Simulation summary

regular Si-Si bond with added H near the interface of SiO2 on relaxed Si0.5Ge0.5(001), distance from interface 2 into the Si0.5Ge0.5: 0.7 Å / TASK (remark: one site in one model; shallow levels aren't counted; the passivant doesn't stay bonded at the defect) / stable charge state at the VBM of Si0.5Ge0.5: 1 e / q (EF at Si0.5Ge0.5 CBM): -1 e